- Mg3La3PdIn2 (space group P-62m, no. 189), (10-10) slab, thickness t = 19.8 Å: r2SCAN+SOC (remark: doubtful: it includes the strain energy of another functional's geometry) specific surface energy 1.0 J m-2
- LaAl2C2 (space group P-3m1, no. 164), (10-11) slab, thickness t = 8.2 Å: vdW-DF3-opt1 (remark: doubtful: it includes the strain energy of another functional's geometry) specific surface energy 1.5 J m-2
- Au2Bi3 (space group P6_3/mmc, no. 194), (0001) slab, thickness t = 20.0 Å: r²SCAN specific surface energy 0.5 J m-2
- Al4P2AsSb (space group P3m1, no. 156), (11-20) slab, thickness t = 6.0 Å: HSE specific surface energy 0.7 J m-2